Calculated properties

Crystal & Space group & Case & Theory & Remark & Result \\
\hline
alpha-quartz SiO$_{2}$ & - & C-Zr pair (C$_{Si}$–Zr$_{Si}$), charge +1, spin 1/2, about C1 symmetry, nucleus: Si with 4 O at 1.60 to 1.68 Å, 1.68 Å from the atom with the most spin & r²SCAN on HSE06 geometries & the isotropic part lacks core polarization & isotropic ²⁹Si hyperfine coupling a 40.1 MHz; axial ²⁹Si hyperfine coupling b (A∥ = a + 2b) -0.75 MHz \\
ligand exchange reaction [Pd(C$_{3}$H$_{4}$N$_{2}$)(H$_{2}$O)$_{3}$]²⁺ + C$_{3}$H$_{4}$N$_{2}$ → [Pd(C$_{3}$H$_{4}$N$_{2}$)$_{2}$(H$_{2}$O)$_{2}$]²⁺ + H$_{2}$O in water & - & ligand, in any protonation state: imidazole & ωB97M-V/C-PCM//B3LYP-D4 with no outer waters & the same calculation in ωB97M-V/SMD missed its lab check & log10 of the binding constant at 25 °C 15.3 \\
β-Ga2O3 & C2/m & Sr on Ga's site, on the Ga site with 6 O neighbours at a mean 2.00 Å, net spin 1 μB at charge +2 and 2 μB at charge +1 & DD-r²SCAN & the same atoms are lower as another defect; the spin is unsure; may be a broken-symmetry spin state; such values missed their lab check & relaxation energy (charge +2, from the geometry of charge +1) 1.15 eV; Huang Rhys factor (charge +2, from the geometry of charge +1) 29; effective phonon energy (charge +2, along the +2/+1 configuration coordinate) 34 meV; relaxation energy (charge +1, from the geometry of charge +2) 1.39 eV; Huang Rhys factor (charge +1, from the geometry of charge +2) 32; effective phonon energy (charge +1, along the +2/+1 configuration coordinate) 39 meV \\
hydrolytic Si–F bond cleavage by aqueous acid (H$_{3}$O⁺) in the Si(SiH$_{3}$)$_{3}$–F cluster model of halogen-etched Si & - & 2 further explicit waters, etchant at 1 mol/L, direct path with no adduct & ωB97M-V/SMD//B3LYP-D4 & this method missed its lab check; the change with temperature is unreliable; probably too high, as the hydronium must stay beside the bond & Gibbs energy barrier at 80 °C (largest rise from the reactants or any minimum reached first) 85.7 kJ/mol; log10 of the Eyring rate per bond in s⁻¹ (80 °C, 1 mol/L of etchant) 0.2; Gibbs energy barrier at 160 °C (largest rise from the reactants or any minimum reached first) 99.3 kJ/mol; log10 of the Eyring rate per bond in s⁻¹ (160 °C, 1 mol/L of etchant) 1.0 \\